First-principles data

Stillinger-Weber (force field) predicts that ZnCdSeTe (P3m1, #156) (-4.5% biaxial strain in the (0001) plane) has a lowest optical phonon frequency at Γ (imaginary shown as negative) of 40.41 cm-1.

DFT-PBEsol predicts that LiTaN2 (I-42d) has a lowest optical phonon frequency at Γ (imaginary shown as negative) of 175.0 cm-1, a ⟨ε∞⟩ of 6.250, a n_avg (long-wavelength limit, mean over directions) of 2.500 and a birefringence (ne − no) of 0.278.

DFT-PBEsol gives AgYSeS (P3m1, #156) (+0.5% biaxial strain in the (0001) plane) a lowest optical phonon frequency at Γ (imaginary shown as negative) of 15.61 cm-1, a ⟨ε∞⟩ of 8.086, a n_avg (long-wavelength limit, mean over directions) of 2.844 and a birefringence (ne − no) of -0.069.

DFT-PBEsol gives infinite-layer CuCaO2 (+3% biaxial strain in the (100) plane) a lowest optical phonon frequency at Γ (imaginary shown as negative) of -81.92 cm-1.

DFT-PBEsol gives GaAg2BSSe3 (P1, #1) (-1% biaxial strain in the (001) plane) a lowest optical phonon frequency at Γ (imaginary shown as negative) of 36.23 cm-1.

DFT-PBEsol predicts that BiNaSSe (R3m, #160) has a lowest optical phonon frequency at Γ (imaginary shown as negative) of 83.00 cm-1, a ⟨ε∞⟩ of 9.653, an average lattice thermal conductivity at 300 K of 1.561 W m-1 K-1, a lattice contribution to the thermal conductivity normal to the c axis at 300 K of 1.913 W m-1 K-1, a lattice thermal conductivity in the c direction at 300 K of 0.857 W m-1 K-1 and a direction-averaged lattice contribution to the thermal conductivity at 300 K with every element isotopically pure of 1.564 W m-1 K-1.

DFT-r2SCAN predicts that Cu2LaMg (Fm-3m, #225) (+3.6% biaxial strain in the (111) plane) (remark: doubtful) has a lowest optical phonon frequency at Γ (imaginary shown as negative) of 37.52 cm-1.

DFT-HSE06 predicts that ZrAuGa2 (P4/mmm) (at 1.5 GPa) has a lowest optical phonon frequency at Γ (imaginary shown as negative) of 66.82 cm-1.

PET-OMat-S (machine-learned potential) predicts that InIrS (Pmn2_1, #31) has a lowest optical phonon frequency at Γ (imaginary shown as negative) of 71.75 cm-1, an average lattice thermal conductivity at 300 K of 6.072 W m-1 K-1 and a direction-averaged lattice contribution to the thermal conductivity at 300 K with every element isotopically pure of 6.193 W m-1 K-1.

DFT (LDA) gives AlSiTe (R-3m, #166) a lowest optical phonon frequency at Γ (imaginary shown as negative) of 43.68 cm-1.

PET-MAD-S 1.6 (machine-learned potential) predicts that ScSeF (P63/mmc) has a lowest optical phonon frequency at Γ (imaginary shown as negative) of 93.27 cm-1.

WC predicts that CdBr3 (C2) has a lowest optical phonon frequency at Γ (imaginary shown as negative) of 25.80 cm-1.

DFT-r2SCAN predicts that A15 PtV3 (Pm-3n, #223) (+2.4% biaxial strain in the (001) plane, other dimensions held) has a lowest optical phonon frequency at Γ (imaginary shown as negative) of 85.89 cm-1.

DFT-r2SCAN gives Y2ZrN3 (P-3m1) (at 16 GPa) a lowest optical phonon frequency at Γ (imaginary shown as negative) of 152.1 cm-1.

DFT-HSE06 gives AlCo7 (Fm-3m, #225) (+1.5% uniaxial strain along [001]) a lowest optical phonon frequency at Γ (imaginary shown as negative) of 136.2 cm-1.

DFT-PBEsol predicts that wurtzite BeS (P63mc) (+1.5% biaxial strain in the (11-20) plane) has a lowest optical phonon frequency at Γ (imaginary shown as negative) of 157.4 cm-1.